First-principles data

Formula & Symmetry & System & Theory & Remark & Nearest-neighbour Ar–Ge distance, charge state -2 [angstrom] \\
\hline
Ge4Se3S & P-1 & interstitial Ar, an ordered alloy & DD-RSH-CAM & this charge state isn't settled & 2.88 \\